According to r²SCAN, a Ga atom (bonded to 4 O; 3.12 Å from the defect) at interstitial H (charge -1; as H on metal; nearest metals Zn at 1.6 Å, Ga at 2.6 Å, Ga at 2.7 Å, Ga at 3.1 Å and Ga at 3.1 Å) in amorphous mixed oxide of indium, gallium and zinc in the atomic proportions 2:3:1 (remark: not checked against measurements; a learned potential made the glass; usually not the lowest form at this charge; without the cell's charged background, about 0.2 eV higher per unit of positive charge; with the core hole its sign may differ) has an initial-state Ga 1s binding-energy shift (relative to its element's mean in the defect-free film) of -0.12 eV and an initial-state Ga 1s binding-energy shift (relative to the same atom without the defect) of -0.14 eV. According to r²SCAN, a Ga atom (bonded to 4 O; 2.77 Å from the defect) at interstitial H (charge -1; as H on metal; nearest metals Ga at 1.5 Å, Ga at 2.1 Å, In at 2.8 Å, Ga at 2.8 Å and In at 2.9 Å) in amorphous indium-gallium oxide (1:2 In:Ga) (remark: not checked against measurements; a learned potential made the glass; usually not the lowest form at this charge; without the cell's charged background, about 0.2 eV higher per unit of positive charge; with the core hole its sign may differ) has an initial-state Ga 1s binding-energy shift (relative to its element's mean in the defect-free film) of -0.22 eV and an initial-state Ga 1s binding-energy shift (relative to the same atom without the defect) of -0.17 eV. At the r²SCAN level, a Ga atom (bonded to 4 O; to 5 O without the defect; 3.69 Å from the defect) at an O vacancy (charge +2; the missing O was bonded to 3 Ga and 1 Zn; nearest metals Ga at 1.9 Å, Zn at 2.4 Å, Ga at 2.4 Å, Ga at 2.5 Å and Ga at 3.2 Å) in amorphous gallium-zinc oxide (5:1 Ga:Zn) (remark: not checked against measurements; a learned potential made the glass; without the cell's charged background, about 0.2 eV higher per unit of positive charge; with the core hole its sign may differ) shows an initial-state Ga 1s binding-energy shift (relative to its element's mean in the defect-free film) of 0.20 eV and an initial-state Ga 1s binding-energy shift (relative to the same atom without the defect) of -0.08 eV. According to r²SCAN, a Ga atom (with a share of the trapped electrons; neighbours O at 1.86, 1.93 and 1.97 Å; nearest metal In at 2.76 Å; 3.13 Å from the defect) at interstitial H (charge -1; as a hydroxyl; nearest metals Zn at 2.5 Å, Ga at 2.8 Å, In at 2.8 Å, In at 3.0 Å and In at 3.0 Å) in amorphous mixed oxide of indium, gallium and zinc in the atomic proportions 2:1:1 (remark: not checked against measurements; a learned potential made the glass; it may ionize in a larger cell; metals trap two of the electrons, and in HSE06 such forms are almost never as stable as charge +1; without the cell's charged background, about 0.2 eV higher per unit of positive charge; with the core hole its sign may differ) has an initial-state Ga 1s binding-energy shift (relative to its element's mean in the defect-free film) of 0.19 eV and an initial-state Ga 1s binding-energy shift (relative to the same atom without the defect) of -0.04 eV. At the r²SCAN level, a Ga atom (bonded to 4 O; 3.74 Å from the defect) at an O vacancy holding one H (charge -1; as H on metal; the missing O was bonded to 1 In and 2 Ga; nearest metals Ga at 1.4 Å, In at 1.9 Å, Ga at 2.1 Å, In at 3.4 Å and Ga at 3.5 Å) in amorphous mixed oxide of indium, gallium and zinc in the atomic proportions 1:4:1 (remark: not checked against measurements; a learned potential made the glass; metals trap two of the electrons, and in HSE06 such forms are almost never as stable as charge +1; without the cell's charged background, about 0.2 eV higher per unit of positive charge; with the core hole its sign may differ) shows an initial-state Ga 1s binding-energy shift (relative to its element's mean in the defect-free film) of -0.03 eV and an initial-state Ga 1s binding-energy shift (relative to the same atom without the defect) of -0.18 eV. At the r²SCAN level, a Ga atom (bonded to 4 O; 3.08 Å from the defect) at interstitial H (charge +1; as a hydroxyl; nearest metals Ga at 2.4 Å, Zn at 2.5 Å, Ga at 3.1 Å, In at 3.2 Å and Zn at 3.7 Å) in amorphous mixed oxide of indium, gallium and zinc in the atomic proportions 3:2:1 (remark: not checked against measurements; a learned potential made the glass; without the cell's charged background, about 0.2 eV higher per unit of positive charge; with the core hole its sign may differ) shows an initial-state Ga 1s binding-energy shift (relative to its element's mean in the defect-free film) of -0.56 eV and an initial-state Ga 1s binding-energy shift (relative to the same atom without the defect) of 0.09 eV. According to r²SCAN, a Ga atom (neighbours O at 1.84, 1.90 and 1.92 Å; H at 1.61 Å; nearest metal Zn at 3.08 Å; 1.62 Å from the defect) at an O vacancy holding two H (charge 0; as two H on metals; the missing O was bonded to 2 Ga and 1 Zn; nearest metals Zn at 1.8 Å, Ga at 2.0 Å, Ga at 2.2 Å, In at 3.6 Å and Zn at 3.7 Å) in non-crystalline InGaZnO4 formed by cooling at 270 kelvin per picosecond (remark: not checked against measurements; a learned potential made the glass; includes a lasting rearrangement of the glass; with the core hole its sign may differ) has an initial-state Ga 1s binding-energy shift (relative to its element's mean in the defect-free film) of 0.19 eV and an initial-state Ga 1s binding-energy shift (relative to the same atom without the defect) of -0.31 eV. At the r²SCAN level, a Ga atom (bonded to 5 O; 3.40 Å from the defect) at an O vacancy (charge +2; the missing O was bonded to 2 In and 1 Zn; nearest metals In at 2.2 Å, In at 2.5 Å, Zn at 2.7 Å, Ga at 3.4 Å and Ga at 3.5 Å) in amorphous In-Ga-Zn oxide (In:Ga:Zn = 1:3:2) (remark: not checked against measurements; a learned potential made the glass; includes a lasting rearrangement of the glass; without the cell's charged background, about 0.2 eV higher per unit of positive charge; with the core hole its sign may differ) shows an initial-state Ga 1s binding-energy shift (relative to its element's mean in the defect-free film) of 0.30 eV and an initial-state Ga 1s binding-energy shift (relative to the same atom without the defect) of 0.38 eV. At the r²SCAN level, a Ga atom (bonded to 4 O; 2.95 Å from the defect) at interstitial H (charge +1; as a hydroxyl; nearest metals Ga at 2.5 Å, In at 2.7 Å, Zn at 2.7 Å, In at 2.9 Å and Ga at 2.9 Å) in amorphous In-Ga-Zn oxide (In:Ga:Zn = 1:2:1) (remark: not checked against measurements; a learned potential made the glass; without the cell's charged background, about 0.2 eV higher per unit of positive charge; with the core hole its sign may differ) shows an initial-state Ga 1s binding-energy shift (relative to its element's mean in the defect-free film) of 0.26 eV and an initial-state Ga 1s binding-energy shift (relative to the same atom without the defect) of -0.02 eV. According to r²SCAN, a Ga atom (bonded to 5 O; 2.42 Å from the defect) at interstitial H (charge -1; as a hydroxyl; nearest metals Ga at 2.4 Å, In at 2.6 Å, In at 2.6 Å, Ga at 2.8 Å and In at 2.9 Å) in amorphous indium-gallium oxide (2:1 In:Ga) (remark: not checked against measurements; a learned potential made the glass; metals trap two of the electrons, and in HSE06 such forms are almost never as stable as charge +1; without the cell's charged background, about 0.2 eV higher per unit of positive charge; with the core hole its sign may differ) has an initial-state Ga 1s binding-energy shift (relative to its element's mean in the defect-free film) of 0.15 eV and an initial-state Ga 1s binding-energy shift (relative to the same atom without the defect) of 0.23 eV. According to r²SCAN, a Ga atom (neighbours O at 1.84, 1.85, 1.85 and 1.90 Å; nearest metal Ga at 2.82 Å; 2.01 Å from the defect) at an O vacancy (charge +2; the missing O was bonded to 3 Ga; nearest metals Ga at 2.0 Å, Ga at 2.1 Å, Ga at 2.7 Å, Ga at 3.0 Å and Ga at 3.0 Å) in am-Ga2O3 (remark: not checked against measurements; a learned potential made the glass; without the cell's charged background, about 0.2 eV higher per unit of positive charge; with the core hole its sign may differ) has an initial-state Ga 1s binding-energy shift (relative to its element's mean in the defect-free film) of 0.18 eV and an initial-state Ga 1s binding-energy shift (relative to the same atom without the defect) of 0.64 eV. At the r²SCAN level, a Ga atom (bonded to 4 O; 2.96 Å from the defect) at an O vacancy holding one H (charge +1; as H on metal; the missing O was bonded to 2 Ga and 1 Zn; nearest metals Ga at 1.7 Å, Zn at 2.9 Å, Ga at 3.0 Å, Zn at 3.4 Å and Zn at 3.4 Å) in amorphous gallium-zinc oxide (1:2 Ga:Zn) (remark: not checked against measurements; a learned potential made the glass; without the cell's charged background, about 0.2 eV higher per unit of positive charge; with the core hole its sign may differ) shows an initial-state Ga 1s binding-energy shift (relative to its element's mean in the defect-free film) of 0.33 eV and an initial-state Ga 1s binding-energy shift (relative to the same atom without the defect) of 0.00 eV. According to r²SCAN, a Ga atom (bonded to 6 O; to 5 O without the defect; 3.49 Å from the defect) at an O vacancy (charge +2; the missing O was bonded to 1 Ga and 2 Zn; nearest metals Ga at 1.8 Å, Zn at 2.1 Å, Zn at 2.2 Å, Ga at 3.2 Å and Zn at 3.5 Å) in amorphous Ga-Zn oxide (Ga:Zn = 1:1) (remark: not checked against measurements; a learned potential made the glass; without the cell's charged background, about 0.2 eV higher per unit of positive charge; with the core hole its sign may differ) has an initial-state Ga 1s binding-energy shift (relative to its element's mean in the defect-free film) of -0.12 eV and an initial-state Ga 1s binding-energy shift (relative to the same atom without the defect) of 0.00 eV. According to r²SCAN, a Ga atom (bonded to 4 O; 3.08 Å from the defect) at an O vacancy (charge +2; the missing O was bonded to 1 Ga and 3 Zn; nearest metals Zn at 2.0 Å, Zn at 2.5 Å, Zn at 2.7 Å, Ga at 2.8 Å and Ga at 3.1 Å) in amorphous In-Ga-Zn oxide (In:Ga:Zn = 1:3:6) (remark: not checked against measurements; a learned potential made the glass; includes a lasting rearrangement of the glass; without the cell's charged background, about 0.2 eV higher per unit of positive charge; with the core hole its sign may differ) has an initial-state Ga 1s binding-energy shift (relative to its element's mean in the defect-free film) of -0.12 eV and an initial-state Ga 1s binding-energy shift (relative to the same atom without the defect) of -0.40 eV. At the r²SCAN level, a Ga atom (bonded to 4 O; 3.45 Å from the defect) at an O vacancy (charge 0; the missing O was bonded to 1 In, 1 Ga and 1 Zn; nearest metals Ga at 1.5 Å, Zn at 1.6 Å, In at 2.1 Å, In at 3.2 Å and In at 3.4 Å) in amorphous mixed oxide of indium, gallium and zinc in the atomic proportions 4:2:3 (remark: not checked against measurements; a learned potential made the glass; with the core hole its sign may differ) shows an initial-state Ga 1s binding-energy shift (relative to its element's mean in the defect-free film) of -0.27 eV and an initial-state Ga 1s binding-energy shift (relative to the same atom without the defect) of 0.07 eV. At the r²SCAN level, a Ga atom (bonded to 5 O; to 6 O without the defect; 2.26 Å from the defect) at an O vacancy (charge 0; the missing O was bonded to 4 Ga; nearest metals Ga at 1.3 Å, Ga at 1.6 Å, Ga at 2.3 Å, Ga at 2.3 Å and Ga at 3.4 Å) in amorphous indium-gallium oxide (1:5 In:Ga) (remark: not checked against measurements; a learned potential made the glass; with the core hole its sign may differ) shows an initial-state Ga 1s binding-energy shift (relative to its element's mean in the defect-free film) of -0.10 eV and an initial-state Ga 1s binding-energy shift (relative to the same atom without the defect) of 0.45 eV.